Calculated properties

r2SCAN gives a (110) slab of Rb$_2$PtH$_6$ (space group Fm$\bar{3}$m) (8.9 Å film) a γ$_{surf}$ of 0.22 J/m².
mBEEF gives a (010) slab of Ca$_2$LaIr (space group Pnma) (4.8 Å film) (remark: doubtful: it includes the strain energy of another functional's geometry) a γ$_{surf}$ of 0.55 J/m².
MACE-MPA-0 (machine-learned potential) predicts that a (110) slab of Ti$_4$WCo$_3$ (space group P4/mmm) (6.4 Å film) has a γ$_{surf}$ of 2.10 J/m².
HISS gives a (001) slab of Ti$_2$Fe$_3$Pt$_4$ (space group C2/m) (23.0 Å film) (remark: doubtful: it includes the strain energy of another functional's geometry) a γ$_{surf}$ of 1.84 J/m².
HSEsol predicts that a (100) slab of RbGdTe$_4$ (space group P4/nbm) (13.5 Å film) (remark: doubtful: it includes the strain energy of another functional's geometry) has a γ$_{surf}$ of 0.41 J/m².
r2SCAN gives the (100) surface of BaMg2Ga6 (space group Immm) (8.6 Å film) a γ$_{surf}$ of 0.81 J/m².
PBEsol predicts that a (010) slab of La$_4$Br$_5$Cl (space group C2/m) (4.0 Å film) has a γ$_{surf}$ of 0.53 J/m².
SevenNet-l3i5 (machine-learned potential) gives a (100) slab of Fe$_3$Co (space group P4/nmm) (4.2 Å film) a γ$_{surf}$ of 2.58 J/m².
LDA predicts that a (110) slab of IrRhZnGa (space group F$\bar{4}$3m) (8.5 Å film) (remark: doubtful: it includes the strain energy of another functional's geometry) has a γ$_{surf}$ of 2.19 J/m².
vdW-DF3-opt2 predicts that a (11$\bar{2}$0) slab of LaYCu$_2$O$_4$ (space group P$\bar{3}$m1) (7.3 Å film) (remark: doubtful: it includes the strain energy of another functional's geometry) has a γ$_{surf}$ of 0.91 J/m².
LDA predicts that a (110) slab of BaPt$_2$Sb$_2$ (space group C2/m) (4.8 Å film) (remark: doubtful: it includes the strain energy of another functional's geometry) has a γ$_{surf}$ of 0.86 J/m².
AM05 predicts that a (11$\bar{2}$0) slab of HfZr$_3$Sb$_2$P$_2$ (space group P3m1) (5.7 Å film) (remark: doubtful: it includes the strain energy of another functional's geometry) has a γ$_{surf}$ of 1.71 J/m².
PBEsol predicts that a (11$\bar{2}$0) slab of RhCo$_3$Ni$_2$ (space group P3m1) (6.3 Å film) has a γ$_{surf}$ of 2.73 J/m².
GAM gives a (100) slab of Ti$_2$Ni$_2$Sn (space group P4$_2$/mnm) (13.5 Å film) (remark: doubtful: it includes the strain energy of another functional's geometry) a γ$_{surf}$ of 2.18 J/m².
PBEsol gives a (001) slab of MgHf$_4$N$_5$ (space group I4/m) (8.9 Å film) a γ$_{surf}$ of 1.61 J/m².
PET-OMat-S (machine-learned potential) gives a (010) slab of HfTiMo$_2$N$_4$ (space group C2/m) (7.2 Å film) a γ$_{surf}$ of 1.88 J/m².
MS-B86bl gives a (110) slab of MgZrRhIn (space group F$\bar{4}$3m) (4.6 Å film) (remark: doubtful: it includes the strain energy of another functional's geometry) a γ$_{surf}$ of 1.32 J/m².
MACE-MPA-0 (machine-learned potential) gives a (010) slab of CsKPt$_2$O$_4$ (space group Amm2) (10.2 Å film) a γ$_{surf}$ of 0.15 J/m².
LDA predicts that a (100) slab of ZnAlNO (space group Pca2$_1$) (13.7 Å film) (remark: doubtful: it includes the strain energy of another functional's geometry) has a γ$_{surf}$ of 1.75 J/m².
HSE12s gives the (001) surface of IrSiTe (space group P21/c) (11.6 Å film) (remark: doubtful: it includes the strain energy of another functional's geometry) a γ$_{surf}$ of 1.24 J/m².
HISS gives a (001) slab of Zr$_4$TaN$_4$ (space group I4/m) (4.6 Å film) (remark: doubtful: it includes the strain energy of another functional's geometry) a γ$_{surf}$ of 1.80 J/m².
PBEsol predicts that a (100) slab of LaAg$_2$Sn$_2$ (space group I4/mmm) (6.8 Å film) has a γ$_{surf}$ of 1.11 J/m².
HISS gives a (010) slab of AuGaTe$_3$ (space group P$\bar{1}$) (19.2 Å film) (remark: doubtful: it includes the strain energy of another functional's geometry) a γ$_{surf}$ of 0.14 J/m².
PBEsol gives a (010) slab of Mg$_2$FeGa$_3$ (space group Cmcm) (8.5 Å film) a γ$_{surf}$ of 1.41 J/m².
BLYP predicts that a (110) slab of PdHg (space group P2$_1$3) (11.0 Å film) (remark: doubtful: it includes the strain energy of another functional's geometry) has a γ$_{surf}$ of 0.57 J/m².
HSE06 gives the (11-20) surface of Co3NiCu2 (space group P-6m2) (4.9 Å film) (remark: doubtful: it includes the strain energy of another functional's geometry) a γ$_{surf}$ of 1.49 J/m².
LDA gives a (11$\bar{2}$0) slab of YPtP (space group P$\bar{6}$m2) (12.2 Å film) (remark: doubtful: it includes the strain energy of another functional's geometry) a γ$_{surf}$ of 1.76 J/m².
PET-OMAD-S (machine-learned potential) predicts that the (001) surface of Ag3Te2 (space group P-421m) (10.2 Å film) has a γ$_{surf}$ of 0.26 J/m².
HISS gives a (001) slab of NiPS (space group P2$_1$/c) (10.9 Å film) (remark: doubtful: it includes the strain energy of another functional's geometry) a γ$_{surf}$ of 0.16 J/m².
HSE06 predicts that a (110) slab of CoAsO$_4$ (space group Imma) (6.0 Å film) has a γ$_{surf}$ of 1.02 J/m².
PET-OMat-S (machine-learned potential) gives a (110) slab of RhPtNi$_2$ (space group P4mm) (5.7 Å film) a γ$_{surf}$ of 2.18 J/m².
HSE06 predicts that a (010) slab of IrRhGe$_4$ (space group I4$_1$/amd) (8.3 Å film) (remark: doubtful: it includes the strain energy of another functional's geometry) has a γ$_{surf}$ of 1.15 J/m².